crystal & space group & case & method & remark & result \\
\hline
BiSbTe3 & P2/m & Cl on Te's site, an ordered alloy, on the 1e site with 2 Sb + 4 Bi neighbours at a mean 3.23 Å, in the growth that favours it most, with chemical potentials relative to the elements of -1.58 eV for Cl and -0.22 eV for Te & r2SCAN+rVV10 with HSE06 band edges + a hydrogenic model with r2SCAN's band mass & an unsure finite-size correction; not checked against measurements & formation energy (charge 0, Fermi level at VBM) 0.64 eV \\
dissociation of adsorbed CH$_3$CH$_2$OH into adsorbed CH$_3$CHOH and H on Rh(111) with 1.9 preadsorbed Cp ligands per nm² & - & 1.57 nm² cell & harmonic transition-state theory on RPBE//rev-vdW-DF2 & the reactant is unbound in this method, so this means little & 200 °C forward rate constant, log10(k/s⁻¹) 6.6; 300 °C forward rate constant, log10(k/s⁻¹) 7.7; 400 °C forward rate constant, log10(k/s⁻¹) 8.5 \\
saturated AlN(10-10) with one Al–NH$_2$ bond per topmost Al and one N–H bond per topmost N & - & band of the C-C stretch of CH3 bonded to C (mixed with the rock of CH3 bonded to C; the higher in wavenumber of 2 such; 2 modes per cell) at the reacting site after the step N-H* + Hf(NEtMe)4 → N-Hf(NEtMe)3* + HNEtMe, 0.9 nm² cell & r2SCAN+rVV10 & noisy force constants; the product may have lower forms & bond-projected interatomic force constant in Cartesian coordinates 16.7 eV/Å²; portion of the band attributable to the stated motion 37 % \\
SiCl$_2$SiCl$_3$–Cl bond-breaking step Si$_2$Cl$_6$* → SiCl$_2$SiCl$_3$* + Cl* on Si-terminated TaSi$_2$(10-12) with 2.6 N(CH$_3$)$_2$ nm⁻² preadsorbed & - & 1.53 nm² cell & harmonic transition-state theory on rev-vdW-DF2 & this method missed its lab check on clean surfaces' barriers; may be too fast, as any rise to the separated fragments isn't counted & 200 °C forward rate constant, log10(k/s⁻¹) 1.5; 300 °C forward rate constant, log10(k/s⁻¹) 3.6; 400 °C forward rate constant, log10(k/s⁻¹) 5.0; log10(s$_r$) at 300 °C, with s$_r$ the reactive sticking coefficient without blocking by the layer -7.6 \\
4H-silicon carbide & - & Ir substitutional on C, 4H polytype, quasi-cubic (k) C site, charge -1, Ir relaxed off the site, no free-carrier scattering, averaged over directions & PBEsol (partly with r2SCAN force constants) + T-matrix and Boltzmann transport & the same calculation in r2SCAN missed its lab check on dopants that give free carriers; the defect's scattering is probably a little low; rough, as it's largely extrapolated to long waves; from a small supercell, whose images affect the defect strongly & κ$_{lat}$(300 K) at a defect concentration of 1×10²¹ cm⁻³ 28.9 W/m-K \\
Ru(0001) slab with H adatoms in threefold fcc sites at full monolayer coverage & - & F atom (bonded to C; one of 3 alike) of intact adsorbed CF3, coverage 0.99 per nm² & RPBE ΔSCF on r2SCAN+rVV10 geometries & its lab check passed, but had no case like this; at best metastable, as a reacted form is lower & F 1s core-level binding energy (CLBE, Fermi-level reference, aligned to one measured peak) 685.95 eV \\
V_Ga near the interface of pseudomorphic Al$_{0.5}$Ga$_{0.5}$N on GaN(0001) & - & 4.2 Å into the GaN from interface 2, the N face, (000-1), of GaN against Al0.5Ga0.5N, at a site bonded to 4 N & HSE06 hybrid DFT & one site in one model; this method missed its lab check & E$_T$,vert(0→-1) − E$_V$(GaN) 1.85 eV; Franck-Condon relaxation energy in charge state -1 after the vertical transition from 0 0.46 eV; E$_T$,vert(-1→0) − E$_V$(GaN) 0.90 eV; Franck-Condon relaxation energy in charge state 0 after the vertical transition from -1 0.49 eV; mass-weighted displacement ΔQ between charge states 0 and -1 1.7 amu^½ Å \\
SiO$_2$ on Si$_{0.75}$Ge$_{0.25}$(001) pseudomorphic to Si & - & Si dangling bond (backed by three Si) (charge -1; 0.5 Å into the Si0.75Ge0.25 from the interface; nearest its centre are Si at 0.0 Å, Si at 2.4 Å and Si at 2.4 Å) in a stack & PBEsol on HSE06 geometries & atoms' shifts narrowly missed their lab check; one small model of the interface; the alloy is an ordered stand-in & defect-induced initial-state O 1s core-level shift for one atom 4.1 Å from the defect center -0.31 eV \\
InMe3 adsorbed on GaN(10-10), with one OH on each top Ga and one H on each top N & - & coverage 1.01 per nm², intact & r2SCAN+rVV10 & not checked against measurements; at best metastable, as a reacted form is lower in r2SCAN+rVV10 & adsorption energy E$_{ads}$ (negative = exothermic) -1.07 eV \\
AlSb:Be (F-43m, N_Be = 2.7×10²⁰ cm⁻³, 1.56% of Al sites) & - & periodic array of neutral dopants, at the undoped r2SCAN+rVV10 lattice, no spin-orbit coupling & r2SCAN meta-GGA & not checked against measurements & Fermi energy below the valence band edge for jellium doping of the pure host to the same hole density 0.110 eV \\
diamond-cubic germanium & - & As–vacancy pair (E center) ($\mathrm{As_{Ge}}$–$\mathrm{V_{Ge}}$), net spin 1 μB at charge 0 and 0 μB at charge -1 & DD-r2SCAN & the spin is unsure; depends on the cell's size & (-1/0) level relative to the valence band maximum 0.16 eV; (-1/0) level's depth below the conduction band minimum 0.54 eV \\
vitreous GeS$_2$ & - & one Xe atom & transition-state theory on rev-vdW-DF2 on r2SCAN+rVV10 geometries & not checked against measurements; a learned potential made the glass; uncertain by an order of magnitude or more; a real film may be far more permeable; in some cells the barrier is only a lower bound for its path, or the top is approximate, as no saddle converged & log₁₀[P/(mol m⁻¹ s⁻¹ Pa⁻¹)] for the dilute gas at 25 °C, 5-cell median -29.1; log₁₀[P/(mol m⁻¹ s⁻¹ Pa⁻¹)] for the dilute gas at 200 °C, 5-cell median -23.7; log₁₀[P/(mol m⁻¹ s⁻¹ Pa⁻¹)] for the dilute gas at 400 °C, 5-cell median -20.9 \\